DFT results

According to LDA on r2SCAN+rVV10 geometries, an unsupported 8-cation-layer (011) slab cleaved from ferroelectric o-ZrO2 (Pca21) (polar axis along c, 1×2 cell, OH⁻ added to the positive face and H⁺ to the negative face, 3 of each per 76 Å² cell) (remark: not checked against measurements; includes the effect of the field from its faces' net charge; the bare film is only metastable; it may have no barrier to the lower form; only metastable) has an energy change from the bare film (per pair of charges put on the faces, taking up H2O, negative if favorable) of -2.630 eV.
At the LDA on r2SCAN+rVV10 geometries level, a free-standing (110) film of 6 cation layers cut from tetragonal (P42/nmc) Hf0.5Zr0.5O2 (indexed on a 3.6 × 3.6 × 5.2 Å cell, Hf and Zr in alternate planes, with 1 × (O replaced by 2 F) on each face per 26 Å² cell) (remark: not checked against measurements; the bare film is only metastable; it may have no barrier to the lower form; only metastable) shows an energy change from the bare film (per O replaced by 2 F, taking up HF and giving off H2O, negative if favorable) of -2.909 eV.
According to r2SCAN+rVV10, an unsupported 8-cation-layer (011) slab cleaved from ferroelectric o-HfO2 (Pca21) (polar axis: c, biaxial strain: +1.5%, adsorbates per 38 Å² cell: 1 OH⁻ (positive face) + 1 H⁺ (negative face)) (remark: not checked against measurements; the bare film is only metastable) has an energy change from the bare film (per pair of charges put on the faces, taking up H2O, negative if favorable) of -2.883 eV.